PBEsol ΔSCF on r2SCAN+rVV10 geometries predicts that a C atom (in C10H25HfN2O; bonded to 3 H and C; one of 5 alike) of the adsorbed product of the step O-Hf(NEtMe)3* + tBuOH → O-Hf(NEtMe)2(OtBu)* + HNEtMe (earlier: Hf(NEtMe)4 binds at O-H and loses NEtMe as HNEtMe) on α-cristobalite SiO2(101) with 4.9 single silanols per nm² (coverage 0.61 per nm²) (remark: its lab check passed, but had no case like this; the product may have lower forms) has a C 1s core-electron binding energy (CEBE) from the adsorbate-free substrate's vacuum level on a scale anchored to one measured line of 289.93 eV.
r2SCAN ΔSCF on r2SCAN+rVV10 geometries gives a C atom (in C10H24MoN3; bonded to 3 H and C; 3.7 Å above the adsorbate-free surface's top heavy atom; one of 3 alike) of the adsorbed product of the step O-H* + Mo(NtBu)2(NMe2)2 → O-Mo(NtBu)2(NMe2)* + HNMe2 on HfO$_2$($\bar{1}$11) (monoclinic, hydroxylated, 2.3 terminal OH nm⁻² + 2.3 bridging OH nm⁻²) (coverage 0.76 per nm²) (remark: its lab check passed, but had no case like this; the product may have lower forms) a C 1s core-electron binding energy (CEBE) from the adsorbate-free substrate's vacuum level on a scale anchored to one measured line of 290.15 eV.
RPBE ΔSCF on r2SCAN+rVV10 geometries gives a C atom (bonded to 2 H and C, and to 2 Ru of the surface) of intact adsorbed (2,4-dimethylpentadienyl)(ethylcyclopentadienyl)ruthenium on clean (0001) surface of ruthenium (coverage 0.99 per nm²) (remark: its lab check passed, but had no case like this; partly dissociated, with a bond stretched by over 18%) a BE(C 1s) relative to the Fermi edge with single-line experimental calibration of 284.36 eV.